r²SCAN run on WTi2SnS8 (C2/m, #12), neutral interstitial W (W_i), supercell size: 36 atoms finished: electronic DOS in a window of about ±0.4 eV centered on the Fermi energy = 0.318 states/eV per atom
HSE06 run on Ta4CoP (P4/mcc), (101) surface, 7.7 Å film (remark: doubtful: it includes the strain energy of another functional's geometry) finished: surface energy γ = 2.78 J m⁻²
LDA run on ZrVTe4 (P2/m, #10) (remark: doubtful) finished: electronic DOS in a window of about ±0.2 eV centered on the Fermi energy = 0.663 states/eV per atom
r2SCAN+D3(BJ)+SOC run on YPt5As (P4/mmm), neutral Y vacancy, 28-atom cell, from the pure elements (remark: doubtful: it includes the strain energy of another functional's geometry) finished: energy of formation = 5.93 eV
TM run on ZrTiSnS6, sheet finished: ionization potential (IP) = 6.56 eV
r2SCAN+D4 run on Cs2Ca2PAs (P4mm, #99), neutral Cs-site vacancy (V_Cs) (next to 2 As, 4 Ca, 4 Cs and 4 P), 48-atom simulation cell, with respect to the elemental phases finished: energy of formation = 2.08 eV
r²SCAN run on Zr6FeGa2 (P-62m, #189), neutral N interstitial (N_i), supercell size: 27 atoms finished: electronic DOS in a window of about ±0.4 eV centered on the Fermi energy = 0.904 states/eV per atom
HSE06 run on MgTaPd6 (P4/mmm), neutral Ta vacancy, 32-atom cell, from the pure elements (remark: doubtful: it includes the strain energy of another functional's geometry) finished: energy of formation = 4.49 eV
r²SCAN run on Nb3S5 (P1), neutral Nb vacancy (site 2 of 6), 32-atom cell finished: average outward displacement of the defect's nearest neighbors = -0.027 Å, largest displacement of a host atom = 0.140 Å
r²SCAN run on Co2NiAl3 (P4/mmm, #123), neutral N interstitial (N_i), supercell size: 24 atoms finished: electronic DOS in a window of about ±0.4 eV centered on the Fermi energy = 0.448 states/eV per atom
r²SCAN run on Au4Si (I-42m), (110) surface, 15.9 Å film finished: vacuum work function = 4.47 eV
PET-OMAD-S (machine-learned potential) run on Sc5SiSe4 (I4/m, #87) (remark: without LO-TO splitting) finished: top zone-centre optical mode = 369 cm⁻¹